First-principles data

* GaN (wurtzite), Gd content 8.33% of cation sites, (0001) film, +1% biaxial strain, one Ga44Gd4N48 SQS, single-domain: r2SCAN+rVV10 (remark: not checked against measurements) 33 component of the piezoelectric stress tensor e 1.20 C/m², 31 component of the piezoelectric stress tensor e -0.41 C/m², 15 component of the piezoelectric stress tensor e -0.26 C/m², effective e31 of a clamped film -0.80 C/m²
* reaction Ti(N(CH3)2)2(NH3)* → Ti(N(CH3)2)2* + NH3* on N/Ti-terminated TiN(100): rev-vdW-DF2 r(Ti···N) of the scissile bond in the transition structure 2.71 Å, magnitude of the TS imaginary frequency with the slab atoms held fixed 153 cm-1, Bader charge on the adsorbate in the transition state (net) 0.04 e, ZPE correction to the forward barrier -0.03 eV
* monoclinic hafnium oxide (space group P2_1/c, #14), P atom occupying an O lattice site, 4-fold Hf-coordinated O site, mean distance 2.20 Å, total magnetic moment 1 μB for q = +4 and 0 μB for q = +3: HSE06 (remark: it has rearranged away from the named sites; one charge is never the lowest (negative U); such values missed their lab check) E_rel (q = +4, from the q = +3 geometry) 0.95 eV, dimensionless Huang–Rhys coupling constant S for the defect relaxing in charge state +4 from its charge +3 geometry 25, effective vibrational energy ħΩ of the charge +4 state along the +4/+3 configuration coordinate 30 meV, E_rel (q = +3, from the q = +4 geometry) 0.96 eV, dimensionless Huang–Rhys coupling constant S for the defect relaxing in charge state +3 from its charge +4 geometry 26, effective vibrational energy ħΩ of the charge +3 state along the +4/+3 configuration coordinate 30 meV
* the reaction C2H2* → CHC* + H* on Ru(10-15): r2SCAN+rVV10//rev-vdW-DF2 (remark: the same calculation in rev-vdW-DF2 missed its lab check) forward activation barrier from the adsorbed reactant 0.14 eV, transition-state energy referenced to the vapour-phase reactant -3.50 eV
* bare, unpassivated amorphous InGaZnO4, C atom (in C6H15InN; bonded to 2 H, N and C) of reacted (3-dimethylaminopropyl)dimethylindium (split into C6H15InN (on O) and CH3 (on In)), adsorbed at a surface density of 0.86 × 10¹⁴ per cm²: r2SCAN+rVV10 (remark: one small patch, and a learned potential made the glass; other products may be lower) d_min(C–H) 1.09 Å, longest C–H bond 1.10 Å, C-N bond distance 1.48 Å, C-C bond distance 1.53 Å, z − z(top heavy atom of the adsorbate-free surface) 1.3 Å
* Cu2O(100) with 5.6 bridging OH per nm² (a model of copper's native oxide), reaction Ru(cymene)(chd) → Ru(cymene)* + chd (with one of the surface's OH pulled off it and onto the Ru in the product's settled form; Ru(cymene)(chd) = (1,3-cyclohexadiene)(p-cymene)ruthenium), 1.43 nm² cell, gas at 10 Pa: transition-state theory on optB88-vdW//r2SCAN+rVV10 (remark: r2SCAN+rVV10 missed its lab check on sticking probabilities; a higher saddle may lie on the way; a lower path may exist; crowded by its periodic images; the saddle may be that of another motion; with estimated vibrations) Arrhenius activation energy at 250 °C, relative to the adsorbed state 2.32 eV, log10 of the rate constant from the adsorbed state in s⁻¹ at 250 °C -11.1
* H atom transfer from adsorbed Ti(CH3)2 to the Al-terminated Al3Ti(110) surface, leaving Ti(CH2)(CH3)*: r2SCAN+rVV10//rev-vdW-DF2 (remark: the same calculation in rev-vdW-DF2 missed its lab check; the barrier may be too low, as DFT didn't follow the whole path) forward activation barrier from the adsorbed reactant 0.85 eV
* gas-phase silylation reaction TaCl5 + SiH4 → Ta(SiH3)Cl4 + HCl: transition-state theory with Eckart tunneling on PW6B95-D3(BJ)//ωB97X-D3(BJ) (remark: not checked against measurements) decadic logarithm of the reaction rate constant in cm³ per molecule per second at 100 °C in the high-pressure limit -32.4, decadic logarithm of the reaction rate constant in cm³ per molecule per second at 200 °C in the high-pressure limit -28.1, decadic logarithm of the reaction rate constant in cm³ per molecule per second at 300 °C in the high-pressure limit -25.3, decadic logarithm of the reaction rate constant in cm³ per molecule per second at 400 °C in the high-pressure limit -23.3